{"compound": "orthorhombic Mo1 Nb1 S8 Ti2", "space_group": "Pmm2, orthorhombic", "system": "ε = +2% along [100], all other strain components zero", "method": "mBEEF", "N(E) within ~0.4 eV of EF [states/eV per atom]": 0.343}
{"compound": "TaS2", "space_group": "P-6m2", "method": "r2SCAN+D3(BJ)", "N(E) within ~0.4 eV of EF [states/eV per atom]": 0.615}
{"compound": "orthorhombic Rh1 Sc1 Si1", "space_group": "Pnma, orthorhombic", "method": "r²SCAN", "N(E) within ~0.4 eV of EF [states/eV per atom]": 0.419}
{"compound": "monoclinic Pd2 Si2 Ti1 W1", "space_group": "P2₁/m, monoclinic", "system": "cell parameters taken from TiWNi₂Si₂", "method": "GGA-PBEsol", "N(E) within ~0.4 eV of EF [states/eV per atom]": 0.544}
{"compound": "orthorhombic In4 Nb1 Rh6 Ti1", "space_group": "Cmmm, orthorhombic", "method": "r2SCAN+SOC", "N(E) within ~0.4 eV of EF [states/eV per atom]": 0.631}
{"compound": "orthorhombic Co5 Mo2 Ni4 W1", "space_group": "Pmm2, orthorhombic", "system": "at p = 2 GPa", "method": "vdW-DF-C09", "N(E) within ~0.4 eV of EF [states/eV per atom]": 1.130}
{"compound": "Si2AsP", "space_group": "Amm2", "method": "r²SCAN", "N(E) within ~0.4 eV of EF [states/eV per atom]": 0.189}
{"compound": "tetragonal Fe1 Ga3 Mn2", "space_group": "P4/mmm, tetragonal", "method": "DFT-LDA", "N(E) within ~0.4 eV of EF [states/eV per atom]": 0.740, "spin polarization P close to the Fermi level [%]": -33.06, "maximum local spin moment [Bohr magnetons]": 2.480}